Calculated properties

We ran r2SCAN ΔSCF on r2SCAN+rVV10 geometries on a surface Si atom (bonded to H and 2 Si, and to Al of the adsorbate; 0.2 Å above the adsorbate-free surface's top heavy atom) beside reacted AlHMe2 (inserted into a surface Si-Si bond) on Si(100)-(2×1) with the dangling bond of every dimer atom saturated by one H (at a coverage of 0.85/nm²) (remark: its lab check passed, but had no case like this; other products may be lower) and found that its Si 2p3/2 core-electron binding energy (CEBE) from the adsorbate-free substrate's vacuum level on a scale anchored to one measured line is 103.62 eV, its Si 2p3/2 core-level shift with respect to the substrate line is -0.23 eV, its Si 2p3/2 initial-state shift vs. the substrate line is -0.55 eV and its ΔBE_final(Si 2p3/2) vs. substrate peak is 0.32 eV. We ran r2SCAN ΔSCF on r2SCAN+rVV10 geometries on a surface Si atom (bonded to 3 C, and to Si of the adsorbate; 0.1 Å above the adsorbate-free surface's top heavy atom) beside the adsorbed product of the step Si-H* + SiMe3(NMe2) → Si-SiMe3* + HNMe2 on 4H-SiC(0001), with one H on each top Si atom (coverage 1.02 per nm²) (remark: its lab check passed, but had no case like this; the product may have lower forms) and found that its Si 2p3/2 core-electron binding energy (CEBE) from the adsorbate-free substrate's vacuum level on a scale anchored to one measured line is 105.35 eV, its Si 2p3/2 core-level shift with respect to the substrate line is -0.28 eV, its Si 2p3/2 initial-state shift vs. the substrate line is -0.19 eV and its ΔBE_final(Si 2p3/2) vs. substrate peak is -0.09 eV. When a surface Si atom (bonded to Si and 2 Ge, and to O of the adsorbate; level with the adsorbate-free surface's top heavy atom) beside reacted benzaldehyde (turned into C7H7O (with H from the slab, on Si)) on H/Si₀.₅Ge₀.₅(100)-(2×1) with two H per dimer, one on each atom (at a coverage of 0.82/nm²) is calculated with r2SCAN ΔSCF on r2SCAN+rVV10 geometries (remark: its lab check passed, but had no case like this; one random arrangement of the alloy; other products may be lower), the Si 2p3/2 core-electron binding energy (CEBE) from the adsorbate-free substrate's vacuum level on a scale anchored to one measured line is 104.79 eV, the Si 2p3/2 core-level shift with respect to the substrate line is 0.84 eV, the Si 2p3/2 initial-state shift vs. the substrate line is 0.51 eV and the ΔBE_final(Si 2p3/2) vs. substrate peak is 0.33 eV. We ran r2SCAN ΔSCF on r2SCAN+rVV10 geometries on a surface Si atom (bonded to F and 3 O; 1.9 Å below the surface's top heavy atom; one of 4 alike) of α-cristobalite SiO₂(101) surface with 4.9 F atoms per nm² (remark: its lab check passed, but had no case like this) and found that its silicon 2p3/2 ionisation energy referred to the vacuum level and calibrated against one measured line is 110.06 eV, its Si 2p3/2 core-level shift with respect to the substrate line is 0.28 eV, its Si 2p3/2 initial-state shift vs. the substrate line is 0.06 eV and its ΔBE_final(Si 2p3/2) vs. substrate peak is 0.22 eV. When a surface Si atom (bonded to 4 N; 3.6 Å below the adsorbate-free surface's top heavy atom) beside intact adsorbed Ti(NMe2)4 on amorphous Si3N4 with 4.3 NH2 and 4.3 NH per nm² (coverage 0.86 per nm²) is calculated with HSE06 ΔSCF on r2SCAN+rVV10 geometries (remark: its lab check passed, but had no case like this; one small patch, and a learned potential made the glass; the surface is metastable, as it has a lower form; partly dissociated, with a bond stretched by over 18%; a bond of the surface opens), the Si 2p3/2 core-electron binding energy (CEBE) from the adsorbate-free substrate's vacuum level on a scale anchored to one measured line is 105.39 eV and the Si 2p3/2 core-level shift with respect to the substrate line is 0.12 eV. When a surface Si atom (bonded to 3 Co and Si, and to N of the adsorbate; 0.1 Å above the adsorbate-free surface's top heavy atom) beside intact adsorbed HfCp(NMe2)3 on clean CoSi₂(111) surface with Si–Co–Si trilayer termination (at a coverage of 0.91/nm²) is calculated with RPBE ΔSCF on r2SCAN+rVV10 geometries (remark: its lab check passed, but had no case like this), the binding energy of the Si 2p3/2 photoemission line (zero at the Fermi level, calibrated using one measured line) is 99.49 eV and the Si 2p3/2 core-level shift with respect to the substrate line is -0.01 eV. When a surface Si atom (bonded to H, 4 Ni and Si; 0.2 Å above the adsorbate-free surface's top heavy atom) beside reacted HCl (split into Cl (on Si) and H (on Si)) on bare NiSi(010), in the setting Pnma, whose b is the shortest axis (coverage 0.89 per nm²) is calculated with r2SCAN ΔSCF on r2SCAN+rVV10 geometries (remark: its lab check passed, but had no case like this; the thin slab distorts; the surface is metastable, as it has a lower form; other products may be lower), the binding energy of the Si 2p3/2 photoemission line (zero at the Fermi level, calibrated using one measured line) is 99.13 eV, the Si 2p3/2 core-level shift with respect to the substrate line is -0.44 eV, the Si 2p3/2 initial-state shift vs. the substrate line is -0.54 eV and the ΔBE_final(Si 2p3/2) vs. substrate peak is 0.10 eV. When a surface Si atom (bonded to 2 Si and 2 Ti, and to N of the adsorbate; 1.1 Å above the adsorbate-free surface's top heavy atom) beside reacted Sn(NMe2)4 (split into C2H6NSn (on Si and Ti), 2 × C2H6N (on Ti) and C2H6N (on Si)) on clean C54-TiSi₂(001) slab (at a coverage of 0.64/nm²) is calculated with r2SCAN ΔSCF on r2SCAN+rVV10 geometries (remark: its lab check passed, but had no case like this; the thin slab distorts; the surface is metastable, as it has a lower form; other products may be lower), the binding energy of the Si 2p3/2 photoemission line (zero at the Fermi level, calibrated using one measured line) is 99.32 eV, the Si 2p3/2 core-level shift with respect to the substrate line is 0.35 eV, the Si 2p3/2 initial-state shift vs. the substrate line is 0.19 eV and the ΔBE_final(Si 2p3/2) vs. substrate peak is 0.16 eV.